Simulation summary

Ti4PtAg (P4/mmm) | r²SCAN | lowest optical phonon at the zone centre (negative if imaginary) 85.47 cm⁻¹
CuAu-ordered AlGaN2 (P-4m2) | GGA-PBEsol | bulk modulus 195 GPa
tetragonal InMg$_3$N$_3$ (No. 123) | GGA-PBEsol | lowest optical phonon at the zone centre (negative if imaginary) 98.82 cm⁻¹
HgZn5S4Te2 (Cm) | r2SCAN+rVV10 (remark: doubtful) | hole mass (harmonic mean over directions) 0.360 m_e
BaPO3 (Fm-3m) | SCAN | hole mass (harmonic mean over directions) 0.782 m_e
monoclinic O$_2$SSb$_2$ (No. 15) | TASK | hole mass (harmonic mean over directions) 1.100 m_e
orthorhombic C$_3$Ge$_3$Si$_2$ (No. 42) | WC (remark: doubtful: it includes the strain energy of another functional's geometry) | energy of formation 0.32 eV per atom
cubic CsKTe (No. 216) | r2SCAN+D3(BJ)-ATM | mean electronic relative permittivity 3.296 | long-wavelength refractive index (mean over directions) 1.815 | birefringence (extraordinary less ordinary index) 0.000
hexagonal Ga$_3$Ti$_4$ (No. 191) | SevenNet-0 (machine-learned potential) | shear modulus (Hill average) 44.66 GPa | Young's modulus (Hill average) 119.1 GPa | elastic constant C11 184.6 GPa | elastic constant C12 96.27 GPa | elastic constant C13 84.99 GPa | elastic constant C33 171.1 GPa
Au2GeSSe2 (Cmc21) | r²SCAN (remark: doubtful) | hole mass (harmonic mean over directions) 0.775 m_e
hexagonal InNi$_2$Sn (No. 194) | GGA-PBEsol | volume 15.7 Å³ per atom
rhombohedral MoN$_3$V$_2$ (No. 155), keeping the Ta$_2$MoN$_3$ lattice | HSE (remark: without LO-TO splitting) | top optical phonon 507 cm⁻¹
cubic KO$_3$Ta, (110) plane strained biaxially by -0.75% | HSE | calculated band gap 3.50 eV [expt.: unstrained KO3Ta (perovskite, Pm-3m): band gap 3.5 eV]
V2SiMoC4 (P3m1), -1.5% biaxial strain in the (0001) plane | SCAN+rVV10 | density of states within about 0.2 eV of the Fermi level 0.430 states/eV per atom | energy relative to the unstrained cell 5.694 meV/atom | mean in-plane stress, positive in tension -5.500 GPa
tetragonal As$_2$Mg$_2$NaRb (No. 99) | SG4 (remark: doubtful) | mean electronic relative permittivity 7.987 | long-wavelength refractive index (mean over directions) 2.826
trigonal Al$_6$As$_5$P (No. 156), keeping the Ga$_6$PAs$_5$ lattice | HSE | calculated band gap 2.35 eV
rhombohedral ordered Sc$_{0.6}$Ga$_{0.4}$N (No. 166) | r²SCAN | lowest optical phonon at the zone centre (negative if imaginary) 91.88 cm⁻¹ | lattice thermal conductivity across the c axis at 300 K 10.31 W/(m K)
orthorhombic Au$_4$InY (No. 65) | r²SCAN | energy of formation -0.57 eV per atom
rhombohedral KNbO$_3$ (No. 160), under uniaxial strain of +1% in the [1$\bar{1}$00] direction | r²SCAN | density 4.588 g/cm³ | mean distance to the nearest neighbour 2.062 Å [expt.: unstrained KNbO3 (orthorhombic, Amm2): density 4.617 g/cm³]
tetragonal AsCu$_2$SiSr (No. 107) | LDA | energy of formation -0.52 eV per atom
tetragonal I$_5$InK$_4$ (No. 87) | GAM | calculated band gap 2.73 eV
cubic Al$_2$La$_6$O (No. 225), under uniaxial strain of +1.5% in the [110] direction | HISS | calculated band gap 0.00 eV
tetragonal AgW (No. 129) | MS1 | density of states within about 0.2 eV of the Fermi level 0.393 states/eV per atom
cubic Ba$_2$CrO$_6$Sb (No. 225), biaxially strained by +1.5% in the (111) plane, cell otherwise fixed | GGA-PBEsol | lowest optical phonon at the zone centre (negative if imaginary) -82.71 cm⁻¹